Computed values

| Crystal | Space group | System | Functional | Remark | Surface formation energy [J/m²] | measured |
|---|---|---|---|---|---|---|
| hexagonal sodium antimonide(0001) surface | P6_3/mmc, no. 194 | 14.3 Å thin film | SCAN | doubtful: it includes the strain energy of another functional's geometry | 0.31 | - |
| PdNiGeSi | Pmn21 | (100) surface, 6.7 Å film | GGA-PBE | - | 1.26 | - |
| gallium arsenide(110) surface | - | 6.1 Å thin film | MACE-MPA-0 (machine-learned potential) | - | 0.58 | surface energy 0.73 J/m² (single crystal, (110) face, indentation bend fracture) |
| In2AlP2As | P3m1 | (11-20) surface, 4.2 Å film | LDA | doubtful: it includes the strain energy of another functional's geometry | 0.62 | - |
| monoclinic W2Hf2N5(010) surface | C2/m, no. 12 | 8.5 Å thin film | PET-OMat-S (machine-learned potential) | - | 1.07 | - |
| Ga2Al2SbAs3 | R3m | (11-20) surface, 8.3 Å film | r²SCAN | doubtful: it includes the strain energy of another functional's geometry | 0.67 | - |
| rhombohedral AlGa2In2P5(11-20) surface | R3m, no. 160 | 4.0 Å thin film | GGA-PBEsol | - | 0.62 | - |
| bcc iron(001) surface | - | 5.6 Å thin film | optB88-vdW | doubtful: it includes the strain energy of another functional's geometry | 2.83 | Fe (Im-3m): mean surface energy 2 J/m² (rounded value) |